| Crystal | Symmetry | System | Theory | Remark | Result |
|---|---|---|---|---|---|
| ZrTi2PtSi4 | Pm | Au substituting for Pt, 1 in 4 | PBEsol | - | average DOS within approximately ±0.4 eV of the Fermi level 0.584 states/eV per atom |
| BaZnO2 | P3_121 | - | MACE-MPA-0 (machine-learned potential) | - | elastic tensor component C44 35.77 GPa; VRH Poisson's ratio 0.325; isotropic aggregate V_P 4.663 km/s; shear sound speed (polycrystalline) 2.376 km/s; elastic Debye temperature θ_D 304.4 K |
| (100) ScRhCu2 surface | I4/mmm | 3.7 Å thick film | PET-OMAD-S (machine-learned potential) | - | surface energy per unit area 1.7 J/m2 |
| Zn5Cd3Hg2Se2Te8 | Pm | - | HSE06 | doubtful: it includes the strain energy of another functional's geometry | mixing enthalpy with respect to R3m Cd4HgSeTe4 and R3m Zn4HgSeTe4 3.014 meV/atom |
| Ca3MgMo4O16 | C2 | - | PBEsol | - | V/N 12 Å³ per atom |
| Co2Pt2NiAl | - | (010) film, about 7 Å thick (on the ordered crystal's own axes), with Cu for the outermost Al | HISS | - | calculated band gap 0.0 eV |
| open-framework Si (Si24) | Cmcm | substitutional Zn (ZnSi) (site 1 of 3), sublattice concentration 1/60 | PBEsol | doubtful | substitutional energy 1.9 eV |
| Mg5LaAg4 | P4/mmm | - | PBEsol | without LO-TO splitting | maximum zone-center phonon frequency (no LO-TO splitting) 243 cm⁻¹ |